First-principles data

Mn-decorated Σ9 [11̄0] (221) symmetrical tilt GB in CsCl-type NiAl (Mn on Ni sites), solute coverage 4.06 atoms/nm² / LDA + Landauer transport (remark: the same calculation in r2SCAN missed its lab check on pure metals' clean boundaries; a lower structure may exist; the functionals differ widely on the added resistance; what a magnetic solute adds depends strongly on the functional; may not be converged) / RA of the spin-up channel alone 2.03 fΩ m² / spin-resolved specific resistance (spin down) 2.35 fΩ m²
Σ7(321)[1̄11] symmetric tilt GB of CsCl-type RuAl with Mn replacing Al, solute coverage 3.0 atoms/nm² / r2SCAN + Landauer transport (remark: this method missed its lab check on pure metals' clean boundaries; the solute hardly binds there; the solute's site lies off the boundary plane; what a magnetic solute adds depends strongly on the functional; may not be converged) / RA of the spin-up channel alone 3.00 fΩ m² / spin-resolved specific resistance (spin down) 3.24 fΩ m²
Σ7 (0001) twist grain boundary in hcp Ti / LDA + Landauer transport (remark: the same calculation in r2SCAN missed its lab check; its magnetic state is unsure) / RA of the spin-up channel alone 3.88 fΩ m² / spin-resolved specific resistance (spin down) 3.88 fΩ m²
Mn on the Al site at the Σ11 (113)[11̄0] symmetric tilt GB in L1_2 Al₃Sc, solute coverage 1.81 atoms/nm² / LDA + Landauer transport (remark: the same calculation in r2SCAN missed its lab check on pure metals' clean boundaries; the functionals differ widely on the added resistance; what a magnetic solute adds depends strongly on the functional; may not be converged) / RA of the spin-up channel alone 3.63 fΩ m² / spin-resolved specific resistance (spin down) 3.57 fΩ m²
Co in the Σ = 5 (310) symmetric tilt boundary of fcc Ir, tilt axis [001], substitutional at Ir site, 1.07 solute atoms/nm² / PBEsol + Landauer transport (remark: the same calculation in r2SCAN missed its lab check on pure metals' clean boundaries; the solute hardly binds there; the solute's site lies off the boundary plane; what a magnetic solute adds depends strongly on the functional; the functionals differ on the solute's moment; may not be converged) / RA of the spin-up channel alone 1.57 fΩ m² / spin-resolved specific resistance (spin down) 1.58 fΩ m²
the (44-83) twin boundary in WC-type TaN / r2SCAN + Landauer transport (remark: this method missed its lab check on pure metals' clean boundaries; a lower structure may exist; sensitive to the cell, as the crystal has few channels) / RA of the spin-up channel alone 108 fΩ m² / spin-resolved specific resistance (spin down) 196 fΩ m²